Calculated properties

Q: What does SevenNet-l3i5 (machine-learned potential) give for AlAuTa in P6<sub>3</sub>/mmc?
A: The bulk modulus K is 185 GPa.